PET-OMat-S (machine-learned potential) gives Pd$_\text{Ag}$ in lanthanum rhodium silver germanide (La$_3$Rh$_2$Ag$_2$Ge$_4$) (space group Immm) (1 in 6) a ΔE$_{sub}$ of -1.14 eV.